A Ga atom (bonded to 4 O; 3.56 Å from the defect) at an O vacancy holding one H (charge -1; as H on metal; the missing O was bonded to 1 Ga and 2 Zn; nearest metals Zn at 1.6 Å, Ga at 1.7 Å, Zn at 2.1 Å, Zn at 2.8 Å and Zn at 3.7 Å) in amorphous InGaZnO4 of low density (5.24 g/cm³) was studied in HSE06 on r2SCAN geometries (remark: such values missed their lab check; a learned potential made the glass; it may ionize in a larger cell; metals trap two of the electrons, and in HSE06 such forms are almost never as stable as charge +1), where its quadrupole coupling C_Q of ⁷¹Ga equals -8.7 MHz.